Computed values

| Crystal | Space group | Case | Method | Result |
|---|---|---|---|---|
| Cd3Zn2S3Se2 | Cm | +1.5% uniaxial strain along [001] | r2SCAN | harmonic average of the effective mass of holes over crystal directions 0.333 m₀; strain energy 1.272 meV per atom; uniaxial stress σ (positive in tension) 1.260 GPa |
| AsGaInN | #160 | - | MACE-MPA-0 (machine-learned potential) | formation energy from the elements -0.10 eV/atom |